DFT results

SnSi2Ge3 (space group I-4m2), (100) surface, 6.1 Å film, hydrogen-capped by DFT-PBEsol -> γ (relative to bulk and molecular H2) 0.292 J/m²
diamond-cubic Ge (space group Fd-3m), (111) surface, 16.4 Å film, hydrogen-capped by PBE+D3(BJ) (remark: doubtful: it includes the strain energy of another functional's geometry) -> γ (relative to bulk and molecular H2) 0.438 J/m²